Calculated properties

Crystal & Case & Method & Remark & Result \\
\hline
Ag at the Σ5(001) twist GB in fcc Cu & Cu-site substitution, solute areal density 3.13 nm⁻² & LAK + Landauer transport & the same calculation in r2SCAN missed its lab check on pure metals' clean boundaries; may not be converged & Δγ_GB (specific resistance change from the clean GB) 0.006 fΩ m²; area-specific resistance 0.163 fΩ m²; average probability of electron reflection 15.2 %; Landauer conductance per unit area 0.9361 ×10¹⁵ S/m² \\
O interstitial at the asymmetric 86° (8 -9 1 5)/(4 -3 -1 -15) grain boundary in hcp Ru & site 136 of 143, sorted from most to least stable with an ML potential, 0.97 solute atoms nm⁻² & PBEsol + Landauer transport & the same calculation in r2SCAN missed its lab check on pure metals' clean boundaries & Δγ_GB (specific resistance change from the clean GB) 0.030 fΩ m²; area-specific resistance 0.846 fΩ m²; average probability that an electron coming from the (8 -9 1 5) grain is reflected 55.1 %; average probability that an electron coming from the (4 -3 -1 -15) grain is reflected 60.9 %; Landauer conductance per unit area 0.6857 ×10¹⁵ S/m² \\
Sn solutes at the coherent Σ3 (112) twin, tilt axis [1-10], in bcc Mo & Mo-site substitution, solute areal density 1.37 nm⁻² & r²SCAN + Landauer transport & this method missed its lab check on pure metals' clean boundaries; may not be converged & Δγ_GB (specific resistance change from the clean GB) 0.179 fΩ m²; area-specific resistance 0.839 fΩ m²; average probability of electron reflection 50.2 %; Landauer conductance per unit area 0.5979 ×10¹⁵ S/m² \\